Simulation summary

Task: estimate the PBE+D3(BJ) result for a two-dimensional structure of VSn2S6 (C2/m, no. 12) (1 layer thick).
Answer: mean nearest-neighbor separation 2.467 Å, vertical height h between the lowest and highest atoms 3.037 Å, a 3.518 Å and lattice parameter b 18.79 Å

Q: What does GGA-PBE give for a (100) slab of ordered PtGe0.5Si0.5 (Pmn21, no. 31) (5.5 Å thick layer)?
A: The mean nearest-neighbor separation is 2.427 Å, the vertical distance between the film's topmost and bottommost nuclei is 3.831 Å and the shortest interatomic distance is 2.387 Å.